Calculated properties

crystal	symmetry	system	method	remark	highest phonon wavenumber at q = 0 (without LO–TO splitting) [cm⁻¹]	experiment
ZrHfO$_4$	P$\bar{4}$m2	12 GPa	PW91	without LO-TO splitting	694	-
brookite TiO2	Pbca	+1.5% biaxial strain in the (100) plane	SevenNet-0 (machine-learned potential)	without LO-TO splitting	790	unstrained TiO2 (rutile, P42/mnm): highest zone-centre phonon 826 cm⁻¹ (single crystal, B2g mode)
Ta$_3$VO$_{10}$	Pm	-	LDA	without LO-TO splitting	1033	-
ZnHgSeTe	R3m	-	Stillinger-Weber (force field)	without LO-TO splitting	306	-